Computed values

## Na₂CaNb₄O₈ (space group Cmce, No. 64)
DFT-HSE06 results
calculated E_g^dir: 2.26 eV
calculated density: 5.60 g/cm^3
energy relative to competing phases: 29 meV atom⁻¹

## NaMn₂Te₃ (space group P3̄m1, No. 164)
DFT-r2SCAN results
net magnetic moment μ: 1.50 Bohr magnetons per atom

## Be₂TeS (space group I4̄2d, No. 122)
DFT-r2SCAN results
calculated E_g^dir: 2.62 eV

## Pb₂NiO₄ (space group P4₁22, No. 91)
r2SCAN+U results
net magnetic moment μ: 0.00 Bohr magnetons per atom

## KHgAuSnTe₄ (space group C2, No. 5)
DFT-r2SCAN results
E_f: -0.44 eV per atom

## Ni₂CuAs₃ (space group P6₃/mcm, No. 193)
DFT-PBEsol results
net magnetic moment μ: 0.00 Bohr magnetons per atom

## K₄BeSb₂ (space group R3̄m, No. 166)
r2SCAN+rVV10 results
volume: 39.7 A^3/atom

## InS (space group Pnnm, No. 58), temperature: 300, bands: hse06, carriers: electrons, doping: 19
strained cells' levels (r2SCAN, without spin-orbit coupling) results
deformation potential Ξ of the conduction band: 2.9 eV